First-principles data

SrPd3As (P4/nmm, No. 129) was studied in r2SCAN, where its colour CIELAB (L*) equals 76, its colour CIELAB (a*) equals -3, its colour CIELAB (b*) equals 6 and its colour CIELAB (C*) equals 6.
Within r2SCAN, EuCoOSe (P63mc, No. 186) is found to have a colour CIELAB (L*) of 45, a colour CIELAB (a*) of -1, a colour CIELAB (b*) of -6 and a colour CIELAB (C*) of 6.
Within r2SCAN, Y2Pt9Al (Cmmm, No. 65) is found to have a colour CIELAB (L*) of 83, a colour CIELAB (a*) of -1, a colour CIELAB (b*) of 4 and a colour CIELAB (C*) of 5.
Within r2SCAN, Hf3Pd2Al4 (C2/m, No. 12) is found to have a colour CIELAB (L*) of 76, a colour CIELAB (a*) of 0.00, a colour CIELAB (b*) of 5 and a colour CIELAB (C*) of 5.
Within r2SCAN, HfPt4Cu3 (I4/mmm) is found to have a colour CIELAB (L*) of 79, a colour CIELAB (a*) of 1, a colour CIELAB (b*) of -5 and a colour CIELAB (C*) of 5.
Sc5Au2Si2 (Cmce, No. 64) was studied in r2SCAN, where its colour CIELAB (L*) equals 75, its colour CIELAB (a*) equals 0.00, its colour CIELAB (b*) equals 5 and its colour CIELAB (C*) equals 5.
Within r2SCAN, Pd2Pt8Ge (C2/m, No. 12) is found to have a colour CIELAB (L*) of 87, a colour CIELAB (a*) of -1, a colour CIELAB (b*) of 4 and a colour CIELAB (C*) of 4.
Within r2SCAN, Pd6Ag2BP (R-3, No. 148) is found to have a colour CIELAB (L*) of 78, a colour CIELAB (a*) of 0.00, a colour CIELAB (b*) of 0.00 and a colour CIELAB (C*) of 0.00.
Within r2SCAN, Cu4InGa (C2/m, No. 12) is found to have a colour CIELAB (L*) of 82, a colour CIELAB (a*) of -1, a colour CIELAB (b*) of 0.00 and a colour CIELAB (C*) of 1.
LaAs2P3 (P21/m) was studied in r2SCAN, where its colour CIELAB (L*) equals 71, its colour CIELAB (a*) equals 1, its colour CIELAB (b*) equals 0.00 and its colour CIELAB (C*) equals 1.
Mn3Co4As (I4/mmm) was studied in r2SCAN, where its colour CIELAB (L*) equals 76, its colour CIELAB (a*) equals -5, its colour CIELAB (b*) equals -6 and its colour CIELAB (C*) equals 8.
Ba3Ag2Bi4 (C2/m, No. 12) was studied in r2SCAN+rVV10, where its colour CIELAB (L*) equals 72, its colour CIELAB (a*) equals 0.00, its colour CIELAB (b*) equals -4 and its colour CIELAB (C*) equals 4.
Ca2RhPt2 (Immm, No. 71) was studied in r2SCAN, where its colour CIELAB (L*) equals 76, its colour CIELAB (a*) equals 1, its colour CIELAB (b*) equals -1 and its colour CIELAB (C*) equals 2.
PdAu3In2 (C2/m) was studied in r2SCAN, where its colour CIELAB (L*) equals 87, its colour CIELAB (a*) equals 1, its colour CIELAB (b*) equals 8 and its colour CIELAB (C*) equals 8.
Within r2SCAN+rVV10, BaAgBi (P63/mmc, No. 194) is found to have a colour CIELAB (L*) of 78, a colour CIELAB (a*) of -5, a colour CIELAB (b*) of 11 and a colour CIELAB (C*) of 12.
Within r2SCAN, CsPb2F7 (Cmmm, No. 65) is found to have a colour CIELAB (L*) of 27, a colour CIELAB (a*) of 35, a colour CIELAB (b*) of 5 and a colour CIELAB (C*) of 36.
Within r2SCAN, Ca3Ni2Ge7 (Cmmm, No. 65) is found to have a colour CIELAB (L*) of 78, a colour CIELAB (a*) of 5, a colour CIELAB (b*) of 4 and a colour CIELAB (C*) of 7.
Within r2SCAN, Ti2Ru5SiB2 (P4/mbm, No. 127) is found to have a colour CIELAB (L*) of 78, a colour CIELAB (a*) of 1, a colour CIELAB (b*) of 1 and a colour CIELAB (C*) of 1.
Within r2SCAN, NbO2 (I41/amd, No. 141) is found to have a colour CIELAB (L*) of 81, a colour CIELAB (a*) of -1, a colour CIELAB (b*) of 43 and a colour CIELAB (C*) of 43.
Within r2SCAN, Ba2AuIn3Ga4 (P-4m2, No. 115) is found to have a colour CIELAB (L*) of 81, a colour CIELAB (a*) of 0.00, a colour CIELAB (b*) of 2 and a colour CIELAB (C*) of 2.
YAgO (P4/nmm, No. 129) was studied in r2SCAN, where its colour CIELAB (L*) equals 79, its colour CIELAB (a*) equals -1, its colour CIELAB (b*) equals 12 and its colour CIELAB (C*) equals 12.
Within r2SCAN, La4MgAg3 (Pmmm, No. 47) is found to have a colour CIELAB (L*) of 79, a colour CIELAB (a*) of -5, a colour CIELAB (b*) of 7 and a colour CIELAB (C*) of 9.
ScHf2Rh4Zn (R-3m, No. 166) was studied in r2SCAN, where its colour CIELAB (L*) equals 69, its colour CIELAB (a*) equals 2, its colour CIELAB (b*) equals 2 and its colour CIELAB (C*) equals 3.
Within r2SCAN, Mg2IrZn (Pmmn, No. 59) is found to have a colour CIELAB (L*) of 82, a colour CIELAB (a*) of -1, a colour CIELAB (b*) of 4 and a colour CIELAB (C*) of 4.